PET-OMat-S (machine-learned potential) predicts that a neutral vacancy on the aluminum sublattice (VAl) in Al2 Eu1 Ga2 (space group I4/mmm) (relative to the pure elements, supercell of 25 atoms) has a defect formation energy of 0.74 eV.

r2SCAN gives a neutral vacancy on the zirconium sublattice (VZr) (13-fold site) in Co1 Sn2 Zr6 (space group P6̄2m) (relative to the pure elements, supercell of 27 atoms) a defect formation energy of 2.58 eV.

BEEF-vdW gives a neutral vacancy on the gold sublattice (VAu) in Au1 Ca2 Cu1 (space group P4/mmm) (relative to the pure elements, supercell of 32 atoms) (remark: doubtful: it includes the strain energy of another functional's geometry) a defect formation energy of 1.67 eV.

r2SCAN+rVV10 gives a neutral boron interstitial (Bᵢ) in Ni6 S2 Si1 (space group I4mm) (relative to the pure elements, supercell of 36 atoms) (remark: doubtful: it includes the strain energy of another functional's geometry) a defect formation energy of 0.42 eV.

PET-OMAD-S (machine-learned potential) predicts that a neutral vacancy on the rhodium sublattice (VRh) in In1 P1 Rh2 (space group Pmmn) (relative to the pure elements, supercell of 32 atoms) has a defect formation energy of 1.70 eV.

PBEsol gives a neutral O vacancy (4-fold site) in MgIn2VO6 (space group R3) (40-atom cell, from the pure elements) a defect formation energy of 3.92 eV.

r2SCAN gives a neutral vacancy on the silicon sublattice (VSi) in Ba1 Si2 (space group P4₃32) (in the barium-rich limit, using a cell of 48 atoms) a defect formation energy of 0.38 eV.

PBEsol predicts that a neutral vacancy on the phosphorus sublattice (VP) (site 1 of 2) in In2 P1 Sb1 (space group P1) (relative to the pure elements, supercell of 36 atoms) (remark: doubtful) has a defect formation energy of 1.66 eV.

rVV10 gives a neutral Mn-on-Ga antisite in WMn2Ga (space group Fm-3m) (32-atom cell, from the pure elements) a defect formation energy of 0.02 eV.

PBEsol predicts that a neutral vacancy on the sulfur sublattice (VS) (next to 1 Pb and 5 Sn) in Pb1 S5 Sn4 (space group I4) (relative to the pure elements, supercell of 30 atoms) has a defect formation energy of 2.01 eV.

r2SCAN predicts that a neutral hydrogen interstitial (Hᵢ) in Al1 Pd6 Y1 (space group P4/mmm) (relative to the pure elements, supercell of 32 atoms) has a defect formation energy of -0.34 eV.

r2SCAN predicts that a neutral vacancy on the chlorine sublattice (VCl) in Cl6 K1 Rb2 Rh1 (space group P3̄m1) (relative to the pure elements, supercell of 30 atoms) has a defect formation energy of 2.44 eV.